Simulation summary

Calculations on an O vacancy near the interface of amorphous Al2O3 on ZnO(11-20) (4.2 Å into the amorphous Al2O3 from interface 1, at a site bonded to 3 Al) with HISS (remark: one site in one model; one charge is only metastable; a lower structure may be missing; the same calculation in HSE06 missed its lab check) yield an Et − Ev (+2/+1), ZnO of 5.86 eV and an Et − Ev (+2/0), ZnO of 5.04 eV.